monoclinic ordered PbSn2S1.5Se1.5 (Pm, monoclinic), P substituting for Se (site 1 of 3), 1/6 substitution
functional: DFT-PBE
calculated gap between filled and empty levels: 0.000 eV

hexagonal YBe2N2Br (P-6m2, hexagonal), neutral vacancy on the N sublattice, 24 atoms/cell
functional: DFT-PBEsol
remark: doubtful
density of states within about 0.4 eV of the Fermi level: 0.268 states/eV per atom